DFT results

- orthorhombic ZnMg4O5 (010) surface (Immm), 4.2-Å-thick slab: LDA CBM depth below vacuum 2.72 eV
- SnO2 (P3121), (0001) surface, 10.4 Å film: PBEsol CBM depth below vacuum 5.63 eV; vs experimental value: SnO2 (P42/mnm): electron affinity = 4.8 eV
- Cs2Te (Pnma), (001) surface, 17.1 Å film: PBEsol CBM depth below vacuum 1.35 eV; vs experimental value: Cs2Te (Pnma): electron affinity = 0.2 eV
- InSbSe2Te, two-dimensional crystal: LDA (remark: doubtful) CBM depth below vacuum 5.27 eV